LaSiO [R-3m] by PBEsol → cell parameter a 3.938 Å, c 26.32 Å, density ρ 5.157 g cm⁻³, average nearest-neighbour interatomic distance 2.393 Å
W₂Mo [Cmcm] by r2SCAN → cell parameter a 3.162 Å, lattice parameter b 13.41 Å, c 4.473 Å, density ρ 16.23 g cm⁻³, average nearest-neighbour interatomic distance 2.737 Å, min. Mo–1NN distance 2.736 Å
MgGa₂GeN₄ [I-42m] by HSE06 → cell parameter a 6.463 Å, lattice parameter b 6.463 Å, c 8.806 Å, density ρ 5.280 g cm⁻³, average nearest-neighbour interatomic distance 1.909 Å
VRh₃ [Pm-3m] by r2SCAN → cell parameter a 3.774 Å, density ρ 11.11 g cm⁻³, average nearest-neighbour interatomic distance 2.668 Å; vs lab value: a = 3.784 Å (γ′, Cu3Au type)
Cr₄Fe₂AlGa [Pmmn], -3% biaxial strain in the (010) plane by r2SCAN → cell parameter a 2.771 Å, lattice parameter b 3.970 Å, c 15.86 Å, density ρ 7.926 g cm⁻³, average nearest-neighbour interatomic distance 2.375 Å, min. Ga–1NN distance 2.421 Å
In₄AsSb₃ [Fmm2] by r2SCAN → cell parameter a 9.125 Å, lattice parameter b 9.132 Å, c 12.86 Å, density ρ 5.575 g cm⁻³, average nearest-neighbour interatomic distance 2.733 Å
Rh4Co5 [I4/mmm] by PBEsol → cell parameter a 7.644 Å, c 3.661 Å, density ρ 10.97 g cm⁻³, average nearest-neighbour interatomic distance 2.479 Å
CaZrTeO₆ [P312] by r2SCAN → cell parameter a 5.375 Å, c 4.938 Å, density ρ 4.770 g cm⁻³, average nearest-neighbour interatomic distance 2.004 Å
Pd4Co5 [I4/mmm], no spin by PBEsol → cell parameter a 7.711 Å, c 3.664 Å, density ρ 10.98 g cm⁻³, average nearest-neighbour interatomic distance 2.439 Å
Cr₅Se₄ [I4/m] by r2SCAN → cell parameter a 8.916 Å, c 3.640 Å, density ρ 6.609 g cm⁻³, average nearest-neighbour interatomic distance 2.445 Å
KYCoCl6 [P312] by PBEsol → cell parameter a 6.496 Å, c 6.902 Å, density ρ 2.631 g cm⁻³, average nearest-neighbour interatomic distance 2.514 Å
LaSe₂ [Pma2] by r2SCAN → cell parameter a 8.521 Å, lattice parameter b 4.274 Å, c 8.647 Å, density ρ 6.262 g cm⁻³, average nearest-neighbour interatomic distance 2.930 Å
L12 FePt3 [Pm-3m] by r2SCAN (remark: not the ground state) → cell parameter a 3.891 Å, density ρ 18.08 g cm⁻³, average nearest-neighbour interatomic distance 2.751 Å, min. Pt–1NN distance 2.751 Å, longest Pt bond length in the first coordination shell 2.751 Å; vs lab value: a = 3.88 Å (L1_2), density 18.41 g/cm³ (isoferroplatinum, calculated from X-ray cell)
NbRuIr2 [P4/mmm] by r2SCAN → cell parameter a 3.885 Å, c 3.907 Å, density ρ 16.28 g cm⁻³, average nearest-neighbour interatomic distance 2.747 Å
La₂Au₆Al [P-3m1], -1.6% uniaxial strain along [0001] by r2SCAN → cell parameter a 6.407 Å, c 5.479 Å, density ρ 12.67 g cm⁻³, average nearest-neighbour interatomic distance 2.723 Å, min. Au–1NN distance 2.603 Å, longest Au bond length in the first coordination shell 3.444 Å
SnSi₄C [P3m1], -2% biaxial strain in the (0001) plane by r2SCAN+rVV10 → cell parameter a 3.336 Å, c 21.80 Å, density ρ 3.844 g cm⁻³, average nearest-neighbour interatomic distance 2.166 Å, min. Sn–1NN distance 2.338 Å, longest Sn bond length in the first coordination shell 2.651 Å